Calculated properties

Compound  Space group  System  Functional  Remark  E_f [eV/atom]  observed
Fe4GaS8  F-43m  -  PET-OMat-S (machine-learned potential)  not the ground state  -0.4  -
boron phosphate (BPO4)  I222  -  PBE+D3(BJ)  -  -2.0  -
Na3Au3Sb2  R-3m  -  GGA-PBE  -  -0.4  -
Ta2Si3C2Ge3  R3m  -  GGA-PBE  -  0.3  -
In3GaTe4  P3m1  -  DFT-LDA  doubtful: it includes the strain energy of another functional's geometry  -0.3  -
bismuth monoselenide (BiSe)  P63mc  -  vdW-DF-C09  -  0.0  BiSe (P-3m1): formation enthalpy = -48.1 kJ/mol (298.15 K, direct synthesis calorimetry)
Pb3SnSe2Te2  Pmmm  -  GGA-PBE  doubtful: it includes the strain energy of another functional's geometry  -0.5  -
InAlPAs  R3m  -  AM05  doubtful: it includes the strain energy of another functional's geometry  -0.3  -
Hg7S5Se2  R3m  -  GGA-PBE  doubtful: it includes the strain energy of another functional's geometry  -0.1  -
Na2TaNbO6  C2  -  DFT-LDA  doubtful: it includes the strain energy of another functional's geometry  -2.8  -
Nb3AsP2  Cm  Cm configuration, 25% heteroatomic pairs  PET-MAD-S 1.6 (machine-learned potential)  -  -1.0  -
Zr4LiAlC2  P-6m2  -  GGA-PBEsol  doubtful: it includes the strain energy of another functional's geometry  -0.6  -
CoMnP  P-62m  initially P-62m  SevenNet-l3i5 (machine-learned potential)  -  -0.6  -
W2SeTe3  P-6m2  -  DFT-LDA  doubtful: it includes the strain energy of another functional's geometry  -0.2  -
HfSnGeSiO8  P2  -  MACE-MPA-0 (machine-learned potential)  -  -2.5  -
CaAu2Se4  I41/a  -  MACE-MPA-0 (machine-learned potential)  -  -0.6  -
potassium hexachlorostannate(IV) (K2SnCl6)  P21/c  -  MACE-MPA-0+D3(BJ) (machine-learned potential)  -  -1.7  K2SnCl6 (Fm-3m): formation enthalpy = -362.9 kcal/mol (single crystal)
AuTlCl4  C2/m  -  PBE+D3(BJ)  -  -0.5  -
In2Ga3BSb6  P3m1  -  GGA-PBE  -  0.1  -
Ga2NbSbO8  Cm  -  MACE-MPA-0 (machine-learned potential)  -  -2.0  -
C15 KBi2  -  -  DFT-LDA  -  -0.3  -
La2ScAlO6  I4/m  -  GGA-PBE  doubtful: it includes the strain energy of another functional's geometry  -3.4  -
ZrTi3Si4  Pm  -  PET-OMAD-S (machine-learned potential)  -  -0.9  -
Ba3GaPO7  P63mc  -  GGA-PBEsol  doubtful: it includes the strain energy of another functional's geometry  -2.5  -